DFT results

| crystal | space group | case | functional | remark | result |
|---|---|---|---|---|---|
| Co2Te2ClBr | Pmm2 | neutral tellurium vacancy (VTe) (site 2 of 2), 24-atom cell, from the pure elements | BEEF-vdW | doubtful: it includes the strain energy of another functional's geometry | formation enthalpy 1.60 eV |
| GaAgScLa | F-43m | (110) slab, 10.1 Å film | PBEsol | - | density of states within about 0.2 eV of the Fermi energy 1.025 states/eV per atom |
| MnLi2I5 | Cm | neutral lithium vacancy (VLi), 32-atom cell | HSEsol | - | calculated width of the largest electronic gap close to E_F 1.803 eV; net magnetic moment of the simulation cell (spin only) 17 Bohr magnetons; largest local spin magnetic moment μ_spin 4.166 Bohr magnetons |
| KHTeOF4 | P21 | neutral fluorine vacancy (VF) (site 3 of 4), 32-atom cell, from the pure elements | HSE06 | - | formation enthalpy 4.51 eV |